{"formula": "Ti3GaC", "sg": "Cmcm", "case": "(010) surface, ending in 2 Ga over 2 Ti", "xc": "r²SCAN", "electron work function [eV]": 4.5}
{"formula": "lanthanum copper tungsten oxide LaCuW2O8", "sg": "No. 2", "case": "(010)-oriented surface, O-terminated, with O beneath, from the bulk band edges", "xc": "r²SCAN", "E_vac − E_VBM [eV]": 5.5}
{"formula": "Sc2TeO6", "sg": "P42/mnm", "case": "interstitial O", "xc": "HSE", "remark": "further charges may be stable", "(0/2-) defect level above the top of the valence band [eV]": 2.69, "(0/2-) defect level below the bottom of the conduction band [eV]": 1.65}
{"formula": "olivine-type Mg2SiS4", "sg": "Pnma", "case": "F on S's site, site 4c at 0.41 0.25 0.26", "xc": "r2SCAN with HSE06 band edges", "no-phonon line energy for hole trapping by the defect in charge state -1 [eV]": 2.56, "lattice relaxation energy for hole capture by the -1 charge state [eV]": 0.88, "average phonon energy for hole capture in charge state -1 [meV]": 42, "lower bound on the Huang–Rhys factor S for hole capture in charge state -1": 21.1, "classical hole capture barrier from the configuration coordinate diagram (initial charge -1) [eV]": 0.79, "peak photon energy emitted if hole capture by the -1 charge state is radiative [eV]": 1.68}
{"formula": "hübnerite (MnWO4)", "case": "(011)-oriented surface, O-terminated, with Mn beneath", "xc": "r2SCAN+U", "surface energy γ [J/m^2]": 0.9}
{"formula": "Cd4Te3Se", "sg": "No. 25", "case": "interstitial H, in the growth regime where the defect forms most readily", "xc": "r2SCAN+rVV10 with HSE06 band edges", "ΔHf (EF = E_VBM + Eg/2) [eV]": 1.61}
{"formula": "γ-Si3N4", "xc": "r2SCAN with HSE06 band edges", "p-type pinning energy E_pin(p) − E_VBM [eV]": 0.60, "depth of the n-type pinning level below EC [eV]": -0.01}
{"formula": "barium yttrium copper telluride BaYCuTe3", "sg": "No. 63", "case": "substitutional N impurity at the Te site, Wyck. 4c, x/a = 0, y/b = 0.93, z/c = 0.25", "xc": "DD-RSH-CAM", "(0/1-) defect level above the top of the valence band [eV]": 0.02, "(0/1-) defect level below the bottom of the conduction band [eV]": 1.34}
{"formula": "magnesium niobium oxide Mg3Nb6O11", "sg": "No. 164", "xc": "r²SCAN", "ΔHf [eV atom⁻¹]": -2.7}
{"formula": "β-TaON", "sg": "P21/c", "case": "Ti on Ta's site", "xc": "DD-RSH-CAM", "(3+/2+) defect level above the top of the valence band [eV]": 0.84, "(3+/2+) defect level below the bottom of the conduction band [eV]": 2.55}
{"formula": "Na(H3PO4)(H2PO4)", "sg": "No. 14", "case": "(10-2)-oriented surface, H-terminated, with H and O beneath", "xc": "r²SCAN", "computed Eg(surface) [eV]": 6.10}
{"formula": "A-type La2O3", "case": "defect pair of a substitutional Y impurity at the La site and a vacancy on the La sublattice", "xc": "HSE", "remark": "a level of Y_La(-1) may be missing", "association energy (n-type limit, EF = Ec, > 0 is attractive) [eV]": -0.15}